DFT results

Compound & Symmetry & System & Method & Remark & Result \\
\hline
4-formula-unit SrTiO3 perovskite supercell with 1 La substituted for Sr and 1 Al for Ti & - & lowest arrangement found, (110) film clamped to the lattice of SrRuO3, space group P1, pseudocubic axes a ≤ b, single domain at 0 K and fixed strain & DFT-PBEsol & the same calculation in r2SCAN+rVV10 missed its lab check; functionals disagree on how polar it is; for one orientation of the dopants; the cell is polar, so this may be a frozen ferroelectric's response; omits the quantum motion that keeps real SrTiO3 non-polar & directionally averaged static relative permittivity εr 122; static k value in the film thickness direction 111; εa(0) 143; b-axis static dielectric constant 140; c-axis static dielectric constant 82.6 \\
bare amorphous InGaZnO4 & - & surface O atom (bonded to H, Zn, In and Ga; donating an H bond to O; 1.9 Å below the adsorbate-free surface's top heavy atom) beside reacted H2O (split into OH (on Ga and In) and H (on O)), coverage 0.86 per nm² & r²SCAN ΔSCF on r²SCAN+rVV10 geometries & its lab check passed, but had no case like this; one small patch, and a learned potential made the glass; other products may be lower & O 1s XPS binding energy referred to the vacuum level of the surface before adsorption and calibrated to a single measured peak 537.52 eV; O 1s core-level shift with respect to the substrate line 1.49 eV; initial-state contribution to the substrate-referenced oxygen 1s binding-energy shift 0.74 eV; final-state (screening) contribution to the O 1s binding energy shift from the substrate line 0.75 eV \\
HfRh & Pm-3m & r2SCAN structure & HSE06 + Boltzmann transport with a constant relaxation time & the same calculation in r2SCAN missed its lab check on Hall coefficients for a constant mean free path; the lattice has imaginary phonons at 295 K in one or more functionals & ordinary RH (295 K, B → 0) -0.466 ×10⁻¹⁰ m³/C \\
Ru & P63/mmc & cleavage through a sheet of interstitial F in the (0001) plane, F coverage 3.95 atoms nm⁻² or 1 per 4 primitive 1×1 cells, no net cell charge, cleavage through a 2.13 Å interlayer gap & RPBE on rescaled r²SCAN geometries & not checked against measurements & change in rigid work of separation per F atom relative to the pure crystal -4.11 eV; σ_max of the rigid traction–separation curve (estimated at the r²SCAN peak position) 19.8 GPa; estimated change in peak cohesive stress (σ_max − σ_max,pure)/σ_max,pure at the r2SCAN peak-traction opening -43.3 % \\
gas-phase dissociation SiMe3(CH2Ph) → SiMe2(CH2Ph) + CH3 & - & - & B2GP-PLYP-D3(BJ)//ωB97X-D3(BJ) & not checked against measurements & dissociation energy at 0 K 3.84 eV \\
electron-impact dissociative attachment of SiF(NH2)2 gas forming Si(NH2)2 and F⁻ & - & - & PBE0-D3(BJ)//ωB97X-D3(BJ) & not checked against measurements & 0 K thermochemical limit for the reaction 1.34 eV \\
freestanding (011)-oriented HfO2 thin film 8 cation layers thick, cut from the ferroelectric orthorhombic Pca2_1 phase & - & polar axis along c, 2 O per surface replaced by 2 F each, per 37 Å² cell & r²SCAN+rVV10 & not checked against measurements & mean bond length of F bound to 1 cation (at the polarization's positive face) 1.89 Å; mean Bader charge of F bound to 1 cation (at the polarization's positive face) -0.66 e; mean M–(μ_2-F) bond distance on the face with positive bound charge 2.14 angstrom; mean net Bader charge of F coordinated to 2 metal atoms at the positive polar face -0.78 e; mean M–(μ_3-F) bond distance on the face with positive bound charge 2.23 angstrom; mean net Bader charge of F coordinated to 3 metal atoms at the positive polar face -0.77 e \\
amorphous mixed oxide of indium, gallium and zinc in the atomic proportions 2:1:1 & - & O atom (bonded to 3 In and 1 Ga; to 2 In, 1 Ga and 1 Zn without the defect; 3.74 Å from the defect) at an O vacancy holding one H (charge -1; as H on metal; the missing O was bonded to 1 In, 1 Ga and 1 Zn; nearest metals Zn at 1.9 Å, In at 2.2 Å, Ga at 2.4 Å, Ga at 3.0 Å and Ga at 3.4 Å) & HSE06 on r²SCAN geometries & such values missed their lab check; a learned potential made the glass; metals trap two of the electrons, and in HSE06 such forms are almost never as stable as charge +1; includes a lasting rearrangement of the glass & ¹⁷O NMR quadrupolar coupling parameter C_Q 4.66 MHz \\